| crystal | space group | case | functional | remark | result |
|---|---|---|---|---|---|
| Si2CGe | Pmn2_1 | - | MS2 | - | density of states within about 0.4 eV of the Fermi level 0.112 states/eV per atom |
| LiGa | Fd-3m | V_Ga^0 defect, supercell of 32 atoms | DFT-PBEsol | - | density of states within about 0.4 eV of the Fermi level 0.165 states/eV per atom |
| SrNi2As2 | I4/mmm | (001) biaxial strain ε∥ = +1.2%, ordered-cell indexing | DFT-PBE | - | density of states within about 0.4 eV of the Fermi level 0.627 states/eV per atom |
| WMoAl10 | P312 | Pb substituting for Al (site 1 of 5), 10% Pb | DFT-PBEsol | - | density of states within about 0.4 eV of the Fermi level 0.267 states/eV per atom |
| VMo2NbO8 | Pmmm | - | r²SCAN+rVV10 | doubtful | density of states within about 0.4 eV of the Fermi level 0.563 states/eV per atom |
| Ru9Hg3BC2 | P-3m1 | - | AM05 | - | density of states within about 0.4 eV of the Fermi level 1.209 states/eV per atom; largest spin moment on one atom 0.001 μB |
| vacancy-ordered double perovskite Rb2WCl6 | - | V_Rb^0 defect, supercell of 36 atoms | DFT-r2SCAN | doubtful | density of states within about 0.4 eV of the Fermi level 0.755 states/eV per atom |
| LiPdAl2 | Fm-3m | - | DFT-r2SCAN | - | density of states within about 0.4 eV of the Fermi level 0.214 states/eV per atom |